crystal & space group & system & functional & remark & result \\
\hline
hexagonal NbHfN2 & P-6, No. 174 & - & DFT-PBE & - & E_form -1.36 eV/atom \\
Mg2SbBr & R3m & - & SevenNet-0+D3(BJ) (machine-learned potential) & doubtful: it relaxed to a cell whose proportions differ from the given one's by over 8% & elastic tensor component C44 5.59 GPa; Poisson's ratio (Hill) 0.393 \\
Ca2SnGeF8 & P4mm & - & DFT (LDA) & - & computed energy band gap 3.69 eV \\
orthorhombic Ru4Nb3Ti & Cmmm, No. 65 & -1% uniaxial strain along [100] & DFT-PBE & - & average volume per atom 15.5 Å^3/atom \\